Computed values

According to r2SCAN, NiAs on an InP (100) substrate has an interface energy of 0.860 J/m^2. At the r2SCAN level, V on a Cd2SeTe (001) substrate shows an interface energy of 0.167 J/m^2. At the r2SCAN level, YSi on a GaSb (100) substrate shows an interface energy of -0.0523 J/m^2. At the r2SCAN level, ZrSi2 on Si(001) shows an interface energy of 0.968 J/m^2. At the r2SCAN level, Ta5Si3 on a SiGe (100) substrate shows an interface energy of 1.47 J/m^2. At the r2SCAN level, Au on an InAlAs2 (001) substrate shows an interface energy of 0.419 J/m^2. According to r2SCAN, Eu on a ZnTe (110) substrate has an interface energy of -3.64 J/m^2. According to r2SCAN, HfSi2 on a Si (110) substrate has an interface energy of 1.25 J/m^2. At the r2SCAN level, YAs on a Cd2SeTe (110) substrate shows an interface energy of 0.323 J/m^2. According to r2SCAN, Al on a Ge (100) substrate has an interface energy of 0.821 J/m^2. According to r2SCAN, Cd on a GaSb (110) substrate has an interface energy of 0.438 J/m^2. According to r2SCAN, Y on InGaAs2(001) has an interface energy of -3.45 J/m^2.